Computed values

Q: What does DFT (r2SCAN) give for ZrCuAgIn [F-43m]?
A: The formation energy per atom is -0.18 eV atom⁻¹.

Q: What does r2SCAN+U give for AuCrO4 [P21/m]?
A: The formation energy relative to the convex hull is 86 meV atom⁻¹, the density ρ is 5.94 g/cc and the formation energy with SOC is -1.060 eV atom⁻¹.

Q: What does r2SCAN+U give for tetragonal Sr<sub>4</sub>CuZnW<sub>2</sub>O<sub>12</sub> [No. 83]?
A: The n(Cu 3d) per atom summed over filled states is 9.1, the Cu 3d-band center vs. VBM (occupied states) is -3.64 eV, the n(Zn 3d) per atom summed over filled states is 9.9, the Zn 3d-band center vs. VBM (occupied states) is -4.43 eV, the n(W 5d) per atom summed over filled states is 3.0 and the W 5d-band center vs. VBM (occupied states) is -4.68 eV.

Q: What does DFT (r2SCAN) give for tetragonal LaNi<sub>2</sub>GaP (lanthanum nickel gallium phosphide) [No. 129]?
A: The n(Ga 4s) per atom summed over filled states is 1.1, the centre of gravity of the occupied Ga 4s states with respect to the Fermi energy is -6.50 eV, the n(Ga 4p) per atom summed over filled states is 2.3, the centre of gravity of the occupied Ga 4p states with respect to the Fermi energy is -3.06 eV, the n(P 3p) per atom summed over filled states is 3.8 and the centre of gravity of the occupied P 3p states with respect to the Fermi energy is -4.14 eV.